DFT results

formula; space group; system; theory; result
UFeSi (uranium iron silicide); Pnma, #62; V_Fe⁰ center, supercell size: 24 atoms; GGA-PBEsol; "density of states within about 0.4 eV of the Fermi level 1.509 states/eV per atom; spin polarisation near the Fermi level 16.99 %; net spin moment of the cell 7.053 μB; largest spin moment on one atom 1.153 μB"
Ta5VC3 (tantalum vanadium carbide); P3m1, #156; neutral vanadium on the Ta site (site 3 of 5), supercell size: 36 atoms; GGA-PBEsol; density of states within about 0.4 eV of the Fermi level 0.380 states/eV per atom
Hf4Se7Te; P3m1, #156; Cl_Se center (site 2 of 7), Cl doping level: 4.76%; optB88-vdW; density of states within about 0.4 eV of the Fermi level 0.225 states/eV per atom
fluorite-type PtSn2; -; Cu_Pt center, sublattice concentration 1/8; HSE03; density of states within about 0.4 eV of the Fermi level 0.297 states/eV per atom
Zr4SiC2; Cmcm, #63; -; r2SCAN+SOC; density of states within about 0.4 eV of the Fermi level 0.453 states/eV per atom
CsCl-type TiRu; -; -; MGGAC; density of states within about 0.4 eV of the Fermi level 0.247 states/eV per atom
Sc4TeSe3; Pmmm; -; r2SCAN+SOC; density of states within about 0.4 eV of the Fermi level 0.645 states/eV per atom
Sc-Ni-In compound Sc3Ni8In; P3m1, #156; -; r²SCAN; density of states within about 0.4 eV of the Fermi level 0.802 states/eV per atom
Ca3In4Ge2 (calcium indium germanide); P31m, #157; -; rev-vdW-DF2; density of states within about 0.4 eV of the Fermi level 0.373 states/eV per atom
Sc-Pd-Au-Ag compound ScPdAuAg; I-4m2, #119; V_Ag⁰ center, supercell size: 32 atoms; HSE; density of states within about 0.4 eV of the Fermi level 0.358 states/eV per atom
Mg-Hf-In compound Mg2HfIn; P4/mmm, #123; Zr_Hf center, sublattice concentration 1/8; HSE12s; density of states within about 0.4 eV of the Fermi level 0.379 states/eV per atom
Mg2La3Pt2AuIn; Amm2; -; r2SCAN+SOC; density of states within about 0.4 eV of the Fermi level 0.664 states/eV per atom